CH<sub>3</sub>C(CH<sub>2</sub>)NC(CH<sub>3</sub>)N* → CH<sub>3</sub>C(CH)NC(CH<sub>3</sub>)N* + H* on Al/Ni-terminated NiAl(110) | harmonic transition-state theory on RPBE//rev-vdW-DF2 | log10 of the forward rate constant in s⁻¹ (200 °C): 1.7 | log10 of the forward rate constant in s⁻¹ (300 °C): 3.5 | log10 of the forward rate constant in s⁻¹ (400 °C): 4.7 | log10 of the backward rate constant in s⁻¹ (300 °C, per site at unit coverages): 6.9
CCl<sub>2</sub>Br⁺ + I + 2e⁻ channel in electron ionization of gaseous CCl<sub>2</sub>BrI | r2SCAN-D4//ωB97X-D3(BJ) | thermochemical threshold energy at 0 K: 9.37 eV
an intermediate of the gas-phase ligand exchange GaF3 + AlCl3 → GaClF2 + AlCl2F, singlet, with both the old and the new bonds | r2SCAN-D4//ωB97X-D3(BJ) (remark: not checked against measurements) | enthalpy at 298 K relative to the separated reactants: -189.6 kJ/mol
reaction SnBrI(g) + e⁻ → SnBr⁻(g) + I(g) | CCSD(T)//ωB97X-D3(BJ) (remark: not checked against measurements) | thermochemical threshold energy at 0 K: 1.18 eV
polar orthorhombic (Pca21) ZrO2 with Sc on 6.25% of the cation sites and F on 3.12% of the anion sites, stress-free, one quasi-random Zr30Sc2O62F2 cell, uniform polarization reversal with the polar and spacer layers swapping roles | GGA-PBEsol (remark: not checked against measurements) | energy of the reversed state relative to the start, with the dopants left in place: 34.3 meV per formula unit | spontaneous polarization (half the charge switched along c): 52.1 μC/cm²
bare Si(100), with buckled dimers (p(2×2)), band of the umbrella of CH3 bonded to C (mixed with the wag of CH2 bonded to C and N; 5 modes per cell) at the reacting site after the step Hf(NEtMe)4 → Hf(NEtMe)3* + NEtMe*, 1.2 nm² cell | rev-vdW-DF2 (remark: the product may have lower forms) | harmonic wavenumber (intensity-weighted mean): 1342 cm-1
reaction of OH⁻(aq) with the low-k SiOCH model cluster Si(CH<sub>3</sub>)<sub>2</sub>(OH)-OSi(OH)<sub>3</sub> that cleaves the Si–O bond, 3 further explicit waters, etchant at 1 mol/L, associative path | ωB97M-V/C-PCM//B3LYP-D4 (remark: this method missed its lab check) | Gibbs energy of the reactant complex relative to the separated reactants (25 °C): -30.4 kJ/mol | Gibbs energy of the first transition state relative to the separated reactants (Si-O forms, 25 °C): 39.6 kJ/mol | Gibbs energy of the intermediate relative to the separated reactants (adduct, 25 °C): 31.4 kJ/mol | Gibbs energy of the second transition state relative to the separated reactants (Si-O breaks, 25 °C): 52.7 kJ/mol | Gibbs energy of the product complex relative to the separated reactants (25 °C): -5.6 kJ/mol
m-zirconium dioxide, Re<sub>Zr</sub>, net spin 1 μB at charge -2 and 0 μB at charge -3 | DD-r2SCAN (remark: one charge is never the lowest (negative U); the spin is unsure; one vibration describes it poorly; such barriers missed their lab check, and real ones can be far lower) | classical capture barrier from the configuration-coordinate curves (electron capture at charge -2): 0.12 eV | Marcus capture barrier (electron capture at charge -2): 0.03 eV
the reactant complex of the gas-phase oxidative addition Rh(C2H4)Cp + HCl → RhH(C2H4)CpCl, singlet | r2SCAN-D4//ωB97X-D3(BJ) (remark: not checked against measurements) | enthalpy at 298 K relative to the separated reactants: -52.7 kJ/mol
free-standing (111) slab of polar orthorhombic (Pca21) HfO<sub>2</sub> with 5 cation layers, polar axis c, with 5 H2O taken up on each face per 45 Å² cell | r2SCAN on r2SCAN+rVV10 geometries (remark: not checked against measurements; includes the effect of the field from its faces' net charge) | excess energy per surface area (mean of both faces, relative to the crystal and free H2O at 0 K): -0.406 J/m² | energy relative to the bulk monoclinic (P21/c) phase and free H2O at 0 K: -52.2 meV per cation
amorphous InGaZnO<sub>4</sub> generated with a cooling rate of 3 K/ps, O atom (of a hydroxyl; neighbours Zn at 1.97 Å (which has 4 O), Zn at 2.05 Å (4 O), In at 2.23 Å (6 O); H at 0.988 Å; 0.99 Å from the defect) at interstitial H (charge +1; as a hydroxyl; nearest metals In at 2.3 Å, Zn at 2.4 Å, Zn at 2.4 Å, Ga at 2.7 Å and In at 2.8 Å) | LAK on r2SCAN geometries (remark: such values missed their lab check; a learned potential made the glass; includes a lasting rearrangement of the glass) | quadrupole coupling C_Q of ¹⁷O: -4.89 MHz | field-gradient asymmetry η: 0.17
gaseous AlMe(OSiMe3)⁻, singlet, anion of: methyl(trimethylsiloxo)aluminium | ωB97X-D3(BJ) | Hirshfeld charge on the Al atom: -0.14 e | Hirshfeld charge on the methyl ligand: -0.38 e | Hirshfeld charge on the trimethylsiloxo ligand: -0.48 e
a-SiO<sub>2</sub> with an OH site density of 4.1 sites/nm², bis(cyclopentadienyl)dimethylhafnium adsorbed on a full inhibitor layer of trimethoxy(propyl)silane (bound by Si(nPr)(OMe)3 + H* → SiC5H13O2* + CH4O; 2.8 per nm²), less one molecule per cell,, 1.45 nm² cell | transition-state theory on ωB97M-V//r2SCAN+rVV10 (remark: not checked against measurements; one patch of a glass that a learned potential made; the slab has a lower form; with estimated vibrations) | Arrhenius activation energy of molecular desorption (250 °C): 0.78 eV | log10 of the rate constant of molecular desorption in s⁻¹ (150 °C): 8.5 | log10 of the rate constant of molecular desorption in s⁻¹ (250 °C): 10.3 | log10 of the rate constant of molecular desorption in s⁻¹ (350 °C): 11.5
C in Fd-3m, in hydrostatic tension | r²SCAN | distance between the C-C neighbours that the load stretches most (at 10% mean linear strain): 1.695 Å | distance between the C-C neighbours that the load stretches most (at 12% mean linear strain): 1.726 Å | distance between the C-C neighbours that the load stretches most (at 14% mean linear strain): 1.757 Å | distance between the C-C neighbours that the load stretches most (at 16% mean linear strain): 1.787 Å | distance between the C-C neighbours that the load stretches most (at 18% mean linear strain): 1.818 Å | distance between the C-C neighbours that the load stretches most (at 20% mean linear strain): 1.849 Å
clean AlN(0001)-(2×2) surface with Al adatoms, neutral Ga atom on Al's site, 1.00 nm² cell | r2SCAN+rVV10 (remark: its k-points omit Γ, so the gap may be too wide) | highest occupied level of the slab (with Ga in an adatom's place, relative to vacuum): -4.61 eV | lowest unoccupied level of the slab (with Ga in an adatom's place, relative to vacuum): -3.10 eV | highest occupied level of the slab (with Ga in the top atomic layer (a site that bears an adatom), relative to vacuum): -4.47 eV | lowest unoccupied level of the slab (with Ga in the top atomic layer (a site that bears an adatom), relative to vacuum): -3.01 eV
GaN(0001) having three Ga–OH and one Ga–H<sub>2</sub>O per four top-layer Ga atoms, with 1.0 Ga–OH per nm² then converted to Ga–Cl, reaction OH(surface) + 1/2 Cl2(g) → Cl(surface) + 1/2 O2(g) + 1/2 H2(g), 1.05 nm² cell | rev-vdW-DF2//r2SCAN+rVV10 (remark: not checked against measurements; the polar slab has an unscreened field; the starting surface has a lower form) | mean reaction energy (from zero up to this coverage): 0.96 eV